DFT results

According to r²SCAN, an isolated [100] wire in vacuum, 0.56 nm in diameter, of TiAl (titanium aluminide) in P4/mmm (four-atom-cell indices, 6 atoms/period as Al3Ti3, 300 K, current along the axis) (remark: not checked against measurements; magnetic here, unlike the bulk, perhaps spuriously; functionals differ widely on its moments; another spin state competes) has a ballistic conductance of 1.01 G₀, a ballistic conductance per cross-sectional area of 0.323 ×10¹⁵ S/m², a ratio to the bulk's ballistic conductance per area of 0.379, a ratio to the bulk's conductivity (at the same constant relaxation time) of 0.466 and a share of the ballistic conductance in the majority spin channel of 1 %.
According to PBEsol + non-self-consistent spin-orbit coupling on rescaled r2SCAN geometries, an isolated [110] wire in vacuum, 1.46 nm in diameter, of PtAl2 (platinum dialuminide) in Fm-3m (41 atoms per unit cell, composition Al27Pt14, T = 300 K, transport along the wire axis) (remark: not checked against measurements) has a ballistic conductance of 9.01 G₀, a ballistic conductance per cross-sectional area of 0.416 ×10¹⁵ S/m², a ratio to the bulk's ballistic conductance per area of 0.485 and a ratio to the bulk's conductivity (at the same constant relaxation time) of 0.276.